Simulation summary

Compound  Symmetry  Theory  Result
Ca1 Fe2 O5 Sr1  P212121  r2SCAN  calculated density 4.57 g/cm^3; energy above the convex hull of competing phases 2 meV per atom; cohesive energy (E_coh) 5.45 eV per atom
Hf3ZnC2Bi  P2/m  r2SCAN  calculated density 11.61 g/cm^3; energy above the convex hull of competing phases 24 meV per atom; cohesive energy (E_coh) 6.16 eV per atom; electronic density of states at the Fermi level N(E_F) 0.20 per eV per atom